First-principles data

With r2SCAN + spin-orbit coupling, we obtain for NbIrSr2O6 (C2/m) (remark: The undoped crystal's own electrons and holes change the coefficient by 10 μV/K or more up to 10¹⁸ per cm³ at 900 K, and the second set's often at heavier doping and lower temperature too. Those values hang on the gap, and on giving electrons and holes the same relaxation time. r2SCAN usually makes a gap too narrow. HSE06 gives these bands a gap of 2.55 eV) a largest principal value of the undoped σ/τ tensor at 900 K of 0.0058 ×10¹⁸ per Ω m s, an electrical conductivity divided by relaxation time (undoped, second-best conducting axis, 900 K) of 0.0029 ×10¹⁸ per Ω m s and an undoped conductivity-to-relaxation-time ratio in the third most conductive principal direction at 900 K of 0.0028 ×10¹⁸ per Ω m s.
Calculations on ZnLa6Ge2S14 (P3) with r2SCAN meta-GGA yield a high-frequency dielectric constant of 6.53, an ionic dielectric constant ε_ion of 14.4, an optical index n of 2.56, a n_max − n_min of 0.010, an optical reflectivity at photon energies below E_g of 0.191 and an electronic part of the polarisability (α_el) of 84.3 Å³ per formula unit.
Calculations on Cd2Si2As3P (C2) (at a temperature of 600 K) with r2SCAN meta-GGA yield an a-axis lattice thermal conductivity of 3.4 W m⁻¹ K⁻¹, a phonon thermal conductivity along b of 3.7 W m⁻¹ K⁻¹ and a lattice thermal conductivity along the c axis of 4.0 W m⁻¹ K⁻¹.
With r2SCAN meta-GGA, we obtain for calcium pyroantimonate (Ca2Sb2O7) (Fd-3m) a strongest IR peak position of 684 cm-1, an intensity of the strongest IR band of 2907 km/mol, a total infrared intensity of 8444 km/mol and a highest infrared-active longitudinal optical mode frequency of 780 cm-1.
With r2SCAN+U, we obtain for V2Ti4O9 (Cc) an average second-order on-site IFC of Ti atoms of 282 N/m, an average second-order on-site IFC of V atoms of 231 N/m and an average second-order on-site IFC of O atoms of 192 N/m.
Calculations on conduction electrons in CdBa2As2 (Cmc21) with r2SCAN + spin-orbit coupling (remark: The undoped crystal's own electrons and holes change the coefficient by 10 μV/K or more up to 10¹⁸ per cm³ at 900 K, and the second set's often at heavier doping and lower temperature too. Those values hang on the gap, and on giving electrons and holes the same relaxation time. r2SCAN usually makes a gap too narrow. HSE06 gives these bands a gap of 1.03 eV) yield a maximum S²σ/τ at 300 K of 1.8 ×10¹⁰ W/(m K² s), a maximum S²σ/τ at 600 K of 6.3 ×10¹⁰ W/(m K² s) and a maximum S²σ/τ at 900 K of 13 ×10¹⁰ W/(m K² s).
Calculations on PdLaSbO6 (P312) with r2SCAN meta-GGA yield a dimensionless Fröhlich coupling strength for electrons of 3.50, a conduction-band polaron binding energy of 177 meV, an electron polaron effective mass of 4.8 m0 and an average LO phonon energy of 49 meV.
With r2SCAN+rVV10, we obtain for yttrium(III) telluride (Y2Te3) (C2/m) a vibrational contribution to the free energy at 50 K of 20 meV/atom, a vibrational contribution to the free energy at 100 K of 13 meV/atom, a vibrational contribution to the free energy at 200 K of -14 meV/atom, a vibrational contribution to the free energy at 298 K of -53 meV/atom, a vibrational contribution to the free energy at 600 K of -218 meV/atom and a vibrational contribution to the free energy at 1000 K of -495 meV/atom.
Calculations on VHf2Ba3O9 (C2/m) (at a temperature of 300 K) with r2SCAN+U yield a lattice heat conductivity of 5.4 W m⁻¹ K⁻¹, a lattice contribution to thermal conductivity in the isotopically pure limit of 5.4 W m⁻¹ K⁻¹, a lattice thermal conductivity at a grain size of 100 nm of 4.0 W m⁻¹ K⁻¹, a lattice heat diffusivity of 2.2 mm²/s, a ρc_v of 2.48 MJ/(m³ K) and a heat-capacity-weighted mean anharmonic linewidth relative to frequency (%) of 2.1.
With r2SCAN+rVV10, we obtain for K3I2Br (P-3m1) a vibrational contribution to the free energy at 50 K of 14 meV/atom, a vibrational contribution to the free energy at 100 K of 4 meV/atom, a vibrational contribution to the free energy at 200 K of -30 meV/atom, a vibrational contribution to the free energy at 298 K of -76 meV/atom, a vibrational contribution to the free energy at 600 K of -262 meV/atom and a vibrational contribution to the free energy at 1000 K of -569 meV/atom.
With r2SCAN+U, we obtain for V3CrZn2O8 (R-3) (at a temperature of 600 K) a median mean free path of heat-carrying phonons of 53 nm, a median group velocity of heat-carrying phonons of 3.6 km/s and a median lifetime of the phonons responsible for heat conduction of 14 ps.
With r2SCAN meta-GGA, we obtain for InSiO3 (P-31m) (at 600 K) a lattice heat conductivity of 11 W m⁻¹ K⁻¹, a lattice contribution to thermal conductivity in the isotopically pure limit of 11 W m⁻¹ K⁻¹, a lattice thermal conductivity at a grain size of 100 nm of 5.6 W m⁻¹ K⁻¹, a lattice heat diffusivity of 4.0 mm²/s, a ρc_v of 2.75 MJ/(m³ K) and a heat-capacity-weighted mean anharmonic linewidth relative to frequency (%) of 2.2.